Calculated properties

Formula	Space group	Theory	Result
tetragonal NiZn	-	r²SCAN	nearest-neighbour Ni–Zn distance 2.48 Å
monoclinic Ba4PtP (barium platinum phosphide)	P2/m	r2SCAN+rVV10	nearest-neighbour Ba–Pt distance 3.11 Å; nearest-neighbour Ba–P distance 3.13 Å
stannite-type CuGaS4Zn2	-	r²SCAN	nearest-neighbour Ga–S distance 2.29 Å; nearest-neighbour Cu–S distance 2.30 Å; nearest-neighbour Zn–S distance 2.33 Å
orthorhombic LaO4Ta	-	r²SCAN	nearest-neighbour Ta–O distance 1.90 Å; nearest-neighbour La–O distance 2.39 Å